First-principles data

PBEsol run on orthorhombic lanthanum diarsenide (LaAs2) (Cmmm, orthorhombic) finished: density = 6.788 g/cm³, mean distance to the nearest neighbour = 2.850 Å, lattice constant a = 4.184 Å, lattice constant b = 16.11 Å, lattice constant c = 4.193 Å, mean distance from the As site to its first shell of neighbours = 3.199 Å; vs observed: LaAs2 (high-temperature LaAs2 type (above 750 C), C2/c): density 6.389 g/cm³ (B2/b setting, gamma = 135.16 deg, X-ray diffraction)
PBEsol run on tetragonal CrAu2Ni (I-4m2, tetragonal) finished: density = 14.51 g/cm³, mean distance to the nearest neighbour = 2.704 Å, lattice constant a = 3.825 Å, lattice constant c = 7.897 Å, mean distance from the Au site to its 12 nearest neighbours = 2.734 Å
PBEsol run on tetragonal CrPt5P (P4/mmm, tetragonal), spins alternating (100) planes finished: density = 16.93 g/cm³, mean distance to the nearest neighbour = 2.523 Å
r²SCAN+D3(BJ) run on trigonal NbMo3Se7Te (P3m1, trigonal) finished: density = 6.876 g/cm³, mean distance to the nearest neighbour = 2.561 Å, lattice constant a = 3.370 Å, lattice constant c = 26.05 Å, mean distance from the Mo site to its 6 nearest neighbours = 2.566 Å
r2SCAN run on HfTi2Cr2N5 (R3m) finished: density = 7.680 g/cm³, mean distance to the nearest neighbour = 2.112 Å, lattice constant a = 3.042 Å, lattice constant c = 36.28 Å, mean distance from the Cr site to its 6 nearest neighbours = 2.097 Å
r2SCAN run on tetragonal Ta2NbC3 (I4/mmm, tetragonal) finished: density = 12.14 g/cm³, mean distance to the nearest neighbour = 2.217 Å
PBEsol run on NaBaAgTiS4 (I-4) finished: density = 3.862 g/cm³, mean distance to the nearest neighbour = 2.480 Å, lattice constant a = 6.921 Å, lattice constant c = 7.975 Å, mean distance from the Ti site to its 4 nearest neighbours = 2.264 Å
PBEsol run on cubic LuN2 (Fm-3m, cubic) finished: density = 9.111 g/cm³, mean distance to the nearest neighbour = 2.290 Å, lattice constant a = 5.289 Å, mean distance from the Lu site to its 8 nearest neighbours = 2.290 Å
r2SCAN run on cubic Ti6GeSb (Pm-3, cubic) finished: density = 5.964 g/cm³, mean distance to the nearest neighbour = 2.594 Å, lattice constant a = 5.118 Å, mean distance from the Ti site to its 14 nearest neighbours = 2.974 Å
PBEsol run on Mg3Cd2ZnTe6 (P3m1) finished: density = 4.762 g/cm³, mean distance to the nearest neighbour = 2.754 Å, lattice constant a = 4.518 Å, lattice constant c = 22.27 Å, mean distance from the Te site to its 4 nearest neighbours = 2.773 Å
HSE06 run on monoclinic Rb6GaBAs4 (C2, monoclinic) finished: density = 3.192 g/cm³, mean distance to the nearest neighbour = 2.744 Å, lattice constant a = 10.94 Å, lattice constant b = 9.740 Å, lattice constant c = 9.215 Å, β of the conventional cell = 108.9 °
PBEsol run on tetragonal Ba2AsVN4 (P4mm, tetragonal) finished: density = 6.111 g/cm³, mean distance to the nearest neighbour = 2.102 Å, lattice constant a = 4.016 Å, lattice constant c = 7.691 Å, mean distance from the As site to its 5 nearest neighbours = 2.083 Å
r2SCAN run on orthorhombic CoTaMo4 (Cmmm, orthorhombic) finished: density = 11.17 g/cm³, mean distance to the nearest neighbour = 2.696 Å, lattice constant a = 4.466 Å, lattice constant b = 9.360 Å, lattice constant c = 4.435 Å, mean distance from the Co site to its 8 nearest neighbours = 2.732 Å
r2SCAN run on InScSe2 (C2/m) finished: density = 5.077 g/cm³, mean distance to the nearest neighbour = 2.868 Å, lattice constant a = 6.774 Å, lattice constant b = 3.911 Å, lattice constant c = 7.844 Å, β of the conventional cell = 90.01 °
r2SCAN run on tetragonal Rb2NiF5 (P4/mmm, tetragonal), spins alternating (100) planes finished: density = 3.764 g/cm³, mean distance to the nearest neighbour = 2.122 Å
r2SCAN run on orthorhombic TiCoGe (Pnma, orthorhombic) finished: density = 7.311 g/cm³, mean distance to the nearest neighbour = 2.436 Å, lattice constant a = 6.206 Å, lattice constant b = 3.778 Å, lattice constant c = 6.953 Å, mean distance from the Ti site to its 13 nearest neighbours = 2.816 Å
r2SCAN run on rhombohedral Hf3Si2O10 (R-3m, rhombohedral) finished: density = 8.726 g/cm³, mean distance to the nearest neighbour = 1.964 Å, lattice constant a = 3.538 Å, lattice constant c = 39.59 Å, mean distance from the Si site to its 8 nearest neighbours = 2.015 Å
PBEsol run on triclinic Co2Cu2Ni (P1, triclinic) finished: density = 9.378 g/cm³, mean distance to the nearest neighbour = 2.439 Å
PBEsol run on monoclinic Mn2Fe2PtNi3 (C2/m, monoclinic) finished: density = 10.59 g/cm³, mean distance to the nearest neighbour = 2.534 Å, lattice constant a = 8.821 Å, lattice constant b = 5.072 Å, lattice constant c = 5.068 Å, β of the conventional cell = 124.9 °
PBEsol run on URhGa5 (P4/mmm) finished: density = 9.435 g/cm³, mean distance to the nearest neighbour = 2.635 Å, lattice constant a = 4.261 Å, lattice constant c = 6.683 Å, mean distance from the Rh site to its 8 nearest neighbours = 2.524 Å; vs observed: a = 4.299, c = 6.8 Å (HoGa5Co type)
PBEsol run on La2NiLiGe4 (Amm2) finished: density = 6.805 g/cm³, mean distance to the nearest neighbour = 2.578 Å, lattice constant a = 4.194 Å, lattice constant b = 4.275 Å, lattice constant c = 17.26 Å, mean distance from the Li site to its 5 nearest neighbours = 2.493 Å
r2SCAN run on GeSnC (I-4m2) finished: density = 6.023 g/cm³, mean distance to the nearest neighbour = 2.231 Å, lattice constant a = 3.317 Å, lattice constant c = 20.38 Å, mean distance from the Sn site to its 2 nearest neighbours = 2.164 Å
r2SCAN run on V4W (I4/m) finished: density = 9.344 g/cm³, mean distance to the nearest neighbour = 2.600 Å, lattice constant a = 6.747 Å, lattice constant c = 3.027 Å, mean distance from the V site to its 14 nearest neighbours = 2.788 Å
r2SCAN run on trigonal ordered Hf1.5Ti0.5CS (P-3m1, trigonal), P-3m1 order with 20% unlike pairs finished: density = 9.783 g/cm³, mean distance to the nearest neighbour = 2.341 Å, lattice constant a = 3.341 Å, lattice constant c = 23.58 Å